YRu<sub>2</sub>Li<sub>3</sub> (space group P6/mmm) by DFT (PBEsol) -> bulk modulus 76 GPa
RbMg<sub>4</sub>PAs<sub>2</sub> (space group P4/mmm) by AM05 -> bulk modulus 26 GPa
TiAg2Al (space group P4/mmm) by DFT (PBEsol) -> bulk modulus 120 GPa
Cu3Ag3Sn2In2 (space group Pm) by PET-OMat-S (machine-learned potential) -> bulk modulus 70 GPa
LaRuGeSi (space group P2<sub>1</sub>/m) by MACE-MPA-0 (machine-learned potential) -> bulk modulus 110 GPa
Pd<sub>2</sub>NiPtGe<sub>2</sub> (space group P-4m2) by MACE-MPA-0 (machine-learned potential) -> bulk modulus 164 GPa
Li<sub>3</sub>BiO<sub>4</sub> (space group I-42m) by PET-OMat-S (machine-learned potential) -> bulk modulus 54 GPa
Mo<sub>3</sub>Pt<sub>5</sub> (space group Cmmm) by MEAM (force field) (remark: doubtful: it relaxed to a cell whose proportions differ from the given one's by over 8%) -> bulk modulus 259 GPa
V12Cr2SiGe (space group Fm-3) by PET-OMat-S (machine-learned potential) -> bulk modulus 194 GPa
Pu<sub>2</sub>Pd<sub>2</sub>In (space group P4/mbm) by DFT (PBEsol) (remark: not the ground state) -> bulk modulus 95 GPa
UPdCu4 (space group F-43m) by DFT (PBEsol) -> bulk modulus 173 GPa
HfV<sub>2</sub>C<sub>2</sub> (space group Immm) by HSE06 hybrid DFT -> bulk modulus 220 GPa